First-principles data

Sb4Te3 (R-3m, rhombohedral), Nb_Sb (6-fold site), 1 in every 28 substituted by LDA (remark: doubtful) -> M_tot per cell 2.006 μ_B
In4GaNAs4(100) surface (I-4, tetragonal), 4.5 Å thick film by LDA (remark: doubtful: it includes the strain energy of another functional's geometry) -> specific surface energy 1.08 J/m²
Mg5In (Cmmm, orthorhombic), In_Mg[0] (site 3 of 3), 36 atoms per supercell by LDA -> DOS near EF (about ±0.4 eV) 0.405 states/eV per atom
NiGe(001) surface (P4/nmm, tetragonal), 19.2 Å thick film by r2SCAN+rVV10 -> work function 4.82 eV
Ba2LaTaO6 (C2/m, monoclinic) by HSE06 -> calculated width of the largest electronic gap close to EF 5.111 eV, calculated energy separation between the highest filled and lowest empty states 5.111 eV
Co3NiPt4 (I4/mmm, tetragonal) by PBEsol+DMFT -> largest persistent d-electron local moment in the paramagnet 1.285 μ_B, largest instantaneous d-shell magnetic moment 1.800 μ_B, mass enhancement m*/m 2.561
Li2Cd2Ti (P4/m, tetragonal) by PBEsol+DMFT -> largest persistent d-electron local moment in the paramagnet 1.887 μ_B, largest instantaneous d-shell magnetic moment 2.369 μ_B
MgZr3N (Pm-3m, cubic), V_Mg[0], 35 atoms per supercell by PBEsol -> DOS near EF (about ±0.4 eV) 0.615 states/eV per atom
Ba2PtPd (P21/m), (100) surface, 5.7 Å film by PBEsol -> work function 1.85 eV
Ti2ZnN MAX phase, Ta_Ti, 1 in every 16 substituted by PBEsol -> DOS near EF (about ±0.4 eV) 0.533 states/eV per atom
Li4ZnN2 (R-3m, rhombohedral), O_i[0], 28 atoms per supercell by r²SCAN -> maximum change in position of a host atom 0.509 Å
Nb3WS8 (Cm), Ta substituting for Nb (site 3 of 3), 1 in 12 by rVV10 -> DOS near EF (about ±0.4 eV) 0.554 states/eV per atom
Ba8Sr2Ca (P-1, triclinic), V_Sr[0], 33 atoms per supercell by PBEsol -> DOS near EF (about ±0.4 eV) 1.530 states/eV per atom
Al4Zr2C5 (R-3m, rhombohedral) by r²SCAN -> DOS near EF (about ±0.4 eV) 0.138 states/eV per atom
In4PAs3 (Pmn2_1, orthorhombic), As_P[0], 32 atoms per supercell by PBEsol -> calculated energy separation between the highest filled and lowest empty states 0.000 eV
In8N5P3 (Pm), neutral H interstitial, 32-atom cell, from the pure elements by r²SCAN -> E_form 0.34 eV